Computed values

With PBE0-D3(BJ)//ωB97X-D3(BJ), we obtain for the EI fragmentation HNO$_{3}$ + e⁻ → [OH]⁺ + NO$_{2}$ + 2e⁻ (gas phase) (parent molecule: nitric acid) a minimum energy thermochemically required for the reaction at 0 K of 15.03 eV.